DFT results

Q: What does PBEsol give for the band of the rock of CH3 bonded to N (the 2nd highest in wavenumber of 3 such; one mode per cell) at the reacting site after the step SiMe3(NMe2) → SiMe3* + NMe2* on bare GaN(10-10) (cell area 1.0 nm²) (remark: not checked against measurements; the product may have lower forms)?
A: The infrared intensity per cell for polarization perpendicular to the surface is 0.0 km/mol.